Simulation summary

When Mg_Sc–Si_Sc in cubic scandium sesquioxide is calculated with PBE0, the transition level above valence band (+2/+1) is 1.08 eV, the transition level above valence band (+1/0) is 1.44 eV and the transition level above valence band (0/-2) is 5.64 eV.

When the (10-14) Mg2SeS surface (R-3m) (Mg2SeS termination above Mg2SeS) is calculated with r²SCAN, the tensile surface stress averaged over directions is 1.6 N/m.